tetragonal lithium nickel hydride (Li4NiH4) (P4_2/n) by r2SCAN → largest atomic moment 0.66 μB, magnetisation 0.00 T, lead of parallel spins over the best other order -47 meV per magnetic atom
cubic FeBa2SbO6 (Fm-3m) by r²SCAN+U → largest atomic moment 4.02 μB, magnetisation 0.00 T, lead of parallel spins over the best other order -49 meV per magnetic atom